r2SCAN gives Ca₂Au₂In₃Ga in Cm a real permittivity ε′ at 633 nm of -2.3 and a dielectric loss factor ε″ at 633 nm wavelength of 21.

r2SCAN gives Ba₂Pd₅Si₄ in Cmce a real permittivity ε′ at 633 nm of -1.4 and a dielectric loss factor ε″ at 633 nm wavelength of 13.

r2SCAN predicts that CaTiPt2Zn in I-4m2 has a real permittivity ε′ at 633 nm of 4.9 and a dielectric loss factor ε″ at 633 nm wavelength of 16.

r2SCAN predicts that tetragonal pentatantalum trisilicide has a real permittivity ε′ at 633 nm of 6.6 and a dielectric loss factor ε″ at 633 nm wavelength of 24.

r2SCAN predicts that Ca₅MgCu₂ in Immm has a real permittivity ε′ at 633 nm of -11 and a dielectric loss factor ε″ at 633 nm wavelength of 6.9.

r2SCAN gives MgZr₄ in I4/m a real permittivity ε′ at 633 nm of -6.7 and a dielectric loss factor ε″ at 633 nm wavelength of 22.

r2SCAN predicts that Sc₃Pt₄Zn in P4/mmm has a real permittivity ε′ at 633 nm of -1.9 and a dielectric loss factor ε″ at 633 nm wavelength of 14.

r2SCAN+rVV10 predicts that Bi7Sb3 in R3m has a real permittivity ε′ at 633 nm of -14 and a dielectric loss factor ε″ at 633 nm wavelength of 48.

r2SCAN predicts that MnRh₄Al₃ in I4/mmm has a real permittivity ε′ at 633 nm of 2.5 and a dielectric loss factor ε″ at 633 nm wavelength of 18.

r2SCAN gives Sc₃Ni₂Ge₄ in C2/m a real permittivity ε′ at 633 nm of 3.4 and a dielectric loss factor ε″ at 633 nm wavelength of 19.

r2SCAN gives Sn₃P₄ in C2/m a real permittivity ε′ at 633 nm of 9.5 and a dielectric loss factor ε″ at 633 nm wavelength of 21.

r2SCAN gives Sr2Cu3AgSn4 in P-4m2 a real permittivity ε′ at 633 nm of -7.9 and a dielectric loss factor ε″ at 633 nm wavelength of 8.1.

r2SCAN predicts that Ca₈MgPt₂ in C2/m has a real permittivity ε′ at 633 nm of -8.5 and a dielectric loss factor ε″ at 633 nm wavelength of 7.8.

r2SCAN gives La₃Pd₂₀Ge₆ in Fm3̄m a real permittivity ε′ at 633 nm of -2.2 and a dielectric loss factor ε″ at 633 nm wavelength of 14.

r2SCAN gives Nb₁₄MoRu in Cmmm a real permittivity ε′ at 633 nm of -5.6 and a dielectric loss factor ε″ at 633 nm wavelength of 26.

r2SCAN gives Ta3NbC4 in Cmmm a real permittivity ε′ at 633 nm of -8.3 and a dielectric loss factor ε″ at 633 nm wavelength of 9.3.

r2SCAN gives Mo₂CrB₂ in Immm a real permittivity ε′ at 633 nm of 1.4 and a dielectric loss factor ε″ at 633 nm wavelength of 23.

r2SCAN predicts that Ti₃Ru₂ in P4/mmm has a real permittivity ε′ at 633 nm of 18 and a dielectric loss factor ε″ at 633 nm wavelength of 34.

r2SCAN gives SrMg₅Ge₃ in Cmcm a real permittivity ε′ at 633 nm of 23 and a dielectric loss factor ε″ at 633 nm wavelength of 24.

r2SCAN predicts that vanadium dodecaberyllide in I4/mmm has a real permittivity ε′ at 633 nm of 1.5 and a dielectric loss factor ε″ at 633 nm wavelength of 16.

r2SCAN predicts that Y₅Pd₄In in P4/mmm has a real permittivity ε′ at 633 nm of -2.5 and a dielectric loss factor ε″ at 633 nm wavelength of 11.

r2SCAN predicts that La₂RuCu in Fm3̄m has a real permittivity ε′ at 633 nm of -0.49 and a dielectric loss factor ε″ at 633 nm wavelength of 24.

r2SCAN gives NbIrAl₂ in P4/mmm a real permittivity ε′ at 633 nm of 1.8 and a dielectric loss factor ε″ at 633 nm wavelength of 21.

r2SCAN predicts that LaMgNi8B2 in P6/mmm has a real permittivity ε′ at 633 nm of -6.9 and a dielectric loss factor ε″ at 633 nm wavelength of 26.

r2SCAN gives Y₂PSe in R3̄m a real permittivity ε′ at 633 nm of 1.9 and a dielectric loss factor ε″ at 633 nm wavelength of 1.7.

r2SCAN predicts that RhIrZn₂ in Cm has a real permittivity ε′ at 633 nm of -0.05 and a dielectric loss factor ε″ at 633 nm wavelength of 27.

r2SCAN gives MgRh₆SiAs₃ in P6̄m2 a real permittivity ε′ at 633 nm of 3.7 and a dielectric loss factor ε″ at 633 nm wavelength of 19.

r2SCAN+rVV10 predicts that Pd2RhSe6 in C2/m has a real permittivity ε′ at 633 nm of 3.2 and a dielectric loss factor ε″ at 633 nm wavelength of 21.

r2SCAN gives CaPdGa6 in P4/mmm a real permittivity ε′ at 633 nm of -3.6 and a dielectric loss factor ε″ at 633 nm wavelength of 25.

r2SCAN gives Rh₅Ge₂Si in Pbam a real permittivity ε′ at 633 nm of 0.56 and a dielectric loss factor ε″ at 633 nm wavelength of 27.

r2SCAN predicts that LaPdAg in P6̄2m has a real permittivity ε′ at 633 nm of -3.5 and a dielectric loss factor ε″ at 633 nm wavelength of 12.

r2SCAN predicts that W₂Rh₅Pt₅ in C2/m has a real permittivity ε′ at 633 nm of -8.2 and a dielectric loss factor ε″ at 633 nm wavelength of 49.